First-principles data

When the (11-20) surface plane of rhombohedral AlRu4Ta2Ti (R-3m, no. 166) (film 8.7 angstroms in thickness) is calculated with r2SCAN+SOC (remark: doubtful: it includes the strain energy of another functional's geometry), the specific surface energy is 2.64 J/m2.

When the (001) surface plane of triclinic Ba2Se3 (P-1, no. 2) (film 6.5 angstroms in thickness) is calculated with PBEsol, the specific surface energy is 0.28 J/m2.